Simulation summary

| Compound | Case | Functional | Remark | Reaction energy of the ligand's uptake [eV] |
|---|---|---|---|---|
| amorphous Al2O3 with 7.2 F per nm² | reaction Al(Me2amd)* + F* + H(Me2amd)(g) → Al(Me2amd)2* + HF(g) (Me2amd = N,N'-dimethylacetamidinate) at a top Al atom (originally bonded to 2 O and 2 F), 1.11 nm² cell | ωB97M-V//r²SCAN+rVV10 | not checked against measurements; crowded by its periodic images; one patch of a glass that a learned potential made; the surface is metastable, as it has a lower form | 0.48 |
| clean rutile SnO₂(110) surface | reaction Sn(Me2amd)* + H(Me2amd)(g) → Sn(Me2amd)2* + H* (on O) (Me2amd = N,N'-dimethylacetamidinate) at a top Sn atom (originally bonded to 5 O), simulation cell with a 1.29 nm² cross-section parallel to the surface | rev-vdW-DF2//r²SCAN+rVV10 | not checked against measurements; a state may be metastable; sensitive to the slab's thickness | -0.38 |
| InF3(01-12) | reaction InI2* + F* + SiI4(g) → InI3* + SiFI3(g) at a top In atom (originally bonded to 6 F), 1.17 nm² cell | RPBE//r²SCAN+rVV10 | not checked against measurements; a state may be metastable | 0.06 |
| β-ZrF4(100) | reaction Zr(CO)* + CO(g) → Zr(CO)2* at a top Zr atom (originally bonded to 6 F), 1.54 nm² cell | HSE06-D3(BJ)//r²SCAN+rVV10 | not checked against measurements | -0.24 |
| chlorinated m-HfO₂(1̄11), Cl areal density 9.2 × 10¹⁴ cm⁻² | reaction Hf* + pyridine(g) → Hf(py)* (py = pyridine) at a top Hf atom (originally bonded to 4 O and 3 Cl), simulation cell with a 1.31 nm² cross-section parallel to the surface | rev-vdW-DF2//r²SCAN+rVV10 | not checked against measurements; includes the strain of a crowded layer; may include a rearrangement of the surface | -1.95 |
| fluorinated m-ZrO₂(1̄11) with 18.0 F/nm² | reaction ZrBr3* + F* + HBr(g) → ZrBr4* + HF(g) at a top Zr atom (originally bonded to already come out onto the surface, 6.4 Å from its site, and has 6 F), reconstructed surface, 1.33 nm² cell | HSE06-D3(BJ)//r²SCAN+rVV10 | not checked against measurements; a state may be metastable; includes a rearrangement of the surface; the surface has many rebuilt forms, and lower ones may exist; the surface is metastable, as it has a lower form | 0.18 |
| fluorine-passivated β-Ga₂O₃(010) with 11.6 fluorine atoms per nm² | reaction Ga* + F* + Hdmae(g) → Ga(dmae)* + HF(g) (dmae = 2-dimethylaminoethoxide) at a top Ga atom (originally bonded to 3 F and 2 O), simulation cell with a 1.37 nm² cross-section parallel to the surface | rev-vdW-DF2//r²SCAN+rVV10 | not checked against measurements; the surface is metastable, as it has a lower form | -1.50 |
| amorphous AlF₃ | reaction Al(acac)* + F* + Hacac(g) → Al(acac)2* + HF(g) at a top Al atom (originally bonded to 5 F), simulation cell with a 1.39 nm² cross-section parallel to the surface | HSE06-D3(BJ)//r²SCAN+rVV10 | not checked against measurements; crowded by its periodic images; one site of one small amorphous model | -0.69 |
| AgCl(100) | reaction Ag* + Cl* + HNMe2(g) → Ag(NMe2)* + HCl(g) at a top Ag atom (originally bonded to 4 Cl), 1.81 nm² cell | RPBE//r²SCAN+rVV10 | not checked against measurements; includes a rearrangement of the surface; the whole slab distorted, so it may not be the real surface | 1.41 |
| β-ZrF₄ (1̄11) surface | reaction Zr(OCH3)* + F* + CH3OH(g) → Zr(OCH3)2* + HF(g) at a top Zr atom (originally bonded to 6 F), simulation cell with a 1.80 nm² cross-section parallel to the surface | rev-vdW-DF2//r²SCAN+rVV10 | not checked against measurements | 0.30 |
| ScF3(100) at its fivefold site | reaction Sc* + NH3(g) → Sc(NH3)* at a top Sc atom (originally bonded to 5 F), 1.62 nm² cell | HSE06-D3(BJ)//r²SCAN+rVV10 | not checked against measurements | -1.77 |
| (011̄2) GaF₃ at the fivefold site | reaction Ga(CH3)2* + F* + Al(CH3)3(g) → Ga(CH3)3* + AlF(CH3)2(g) at a top Ga atom (originally bonded to 5 F), simulation cell with a 2.01 nm² cross-section parallel to the surface | ωB97M-V//r²SCAN+rVV10 | not checked against measurements; a state may be metastable | -0.12 |
| MgCl₂(101̄4) surface | reaction Mg(CF3COO)* + Cl* + CF3COOH(g) → Mg(CF3COO)2* + HCl(g) at a top Mg atom (originally bonded to 5 Cl), simulation cell with a 1.56 nm² cross-section parallel to the surface | RPBE//r²SCAN+rVV10 | not checked against measurements | 0.28 |
| SnF₄(001) surface | reaction Sn* + F* + H(Me2amd)(g) → Sn(Me2amd)* + HF(g) (Me2amd = N,N'-dimethylacetamidinate) at a top Sn atom (originally bonded to 6 F), simulation cell with a 1.65 nm² cross-section parallel to the surface | r²SCAN+rVV10 | not checked against measurements | -0.80 |
| LaF3(0001) | reaction LaH2* + F* + H2(g) → LaH3* + HF(g) at a top La atom (originally bonded to 9 F), 1.33 nm² cell | HSE06-D3(BJ)//r²SCAN+rVV10 | not checked against measurements | 2.11 |
| ZnF2(110) | reaction Zn(OCH3)* + F* + CH3OH(g) → Zn(OCH3)2* + HF(g) at a top Zn atom (originally bonded to 5 F), 1.65 nm² cell | rev-vdW-DF2//r²SCAN+rVV10 | not checked against measurements | 0.09 |
| MgF₂(110) surface | reaction MgH* + F* + SiH4(g) → MgH2* + SiH3F(g) at a top Mg atom (originally bonded to 5 F), simulation cell with a 1.58 nm² cross-section parallel to the surface | RPBE//r²SCAN+rVV10 | not checked against measurements; a state may be metastable | 1.25 |
| amorphous HfF₄ | reaction Hf* + TMEDA(g) → Hf(TMEDA)* (TMEDA = tetramethylethylenediamine) at a top Hf atom (originally bonded to 6 F), simulation cell with a 1.39 nm² cross-section parallel to the surface | r²SCAN+rVV10 | not checked against measurements; one site of one small amorphous model | -2.40 |
| Ag(111) carrying one adatom | reaction AgI* + PMe3(g) → AgI(PMe3)* at the added Ag atom (originally bonded to 3 Ag), simulation cell with a 1.80 nm² cross-section parallel to the surface | r²SCAN+rVV10 | not checked against measurements | -1.56 |
| exposed (100) plane of delta-phase ZnCl₂ | reaction Zn* + Cl* + C2H6(g) → Zn(C2H5)* + HCl(g) at a top Zn atom (originally bonded to 4 Cl), simulation cell with a 1.82 nm² cross-section parallel to the surface | rev-vdW-DF2//r²SCAN+rVV10 | not checked against measurements | 2.10 |
| fluorinated anatase TiO₂(101), with 10.3 F per nm² | reaction Ti* + F* + Al(CH3)3(g) → Ti(CH3)* + AlF(CH3)2(g) at a top Ti atom (originally bonded to 4 O and 2 F), simulation cell with a 1.16 nm² cross-section parallel to the surface | RPBE//r²SCAN+rVV10 | not checked against measurements; a state may be metastable | 0.04 |
| (111)-oriented bixbyite In₂O₃ with a clean surface | reaction In(SCH3)* + CH3SH(g) → In(SCH3)2* + H* (on O) at a top In atom (originally bonded to 5 O), simulation cell with a 1.78 nm² cross-section parallel to the surface | HSE06-D3(BJ)//r²SCAN+rVV10 | not checked against measurements; a state may be metastable | -1.70 |
| YF₃(010) surface | reaction Y* + F* + HNMe2(g) → Y(NMe2)* + HF(g) at a top Y atom (originally bonded to 8 F), simulation cell with a 1.66 nm² cross-section parallel to the surface | r²SCAN+rVV10 | not checked against measurements | 1.44 |
| clean (1̄11)-oriented slab of monoclinic ZrO₂ | reaction Zr* + Hacac(g) → Zr(acac)* + H* (on O) at a top Zr atom (originally bonded to 6 O), simulation cell with a 1.33 nm² cross-section parallel to the surface | r²SCAN+rVV10 | not checked against measurements | -2.66 |
| (111)-oriented bixbyite Y₂O₃ with a clean surface | reaction Y* + Hacnac(g) → Y(acnac)* + H* (on O) (acnac = 4-iminopent-2-en-2-olate) at a top Y atom (originally bonded to 5 O), simulation cell with a 1.94 nm² cross-section parallel to the surface | HSE06-D3(BJ)//r²SCAN+rVV10 | not checked against measurements; a state may be metastable | -2.42 |
| Cu(111) carrying one adatom | reaction CuCl* + pyridine(g) → CuCl(py)* (py = pyridine) at the added Cu atom (originally bonded to 3 Cu), simulation cell with a 1.37 nm² cross-section parallel to the surface | RPBE//r²SCAN+rVV10 | not checked against measurements | -0.42 |
| amorphous AlOF | reaction AlH2* + F* + SiH4(g) → AlH3* + SiH3F(g) at a top Al atom (originally bonded to 4 F and 2 O), reconstructed surface, 1.39 nm² cell | r²SCAN+rVV10 | not checked against measurements; a state may be metastable; one site of one small amorphous model | 2.38 |
| fluorinated hexagonal wurtzite (P6_3mc) ZnO(101̄0) with 11.9 F/nm² | reaction Zn* + F* + SiI4(g) → ZnI* + SiFI3(g) at a top Zn atom (originally bonded to 4 F and 1 O), simulation cell with a 1.34 nm² cross-section parallel to the surface | rev-vdW-DF2//r²SCAN+rVV10 | not checked against measurements; the surface is metastable, as it has a lower form | -1.34 |